CF3COOH adsorbed on bare Co(0001), coverage 1.19 per nm², intact
functional: rev-vdW-DF2
shortest C_ads–Co_surf bond distance: 1.94 Å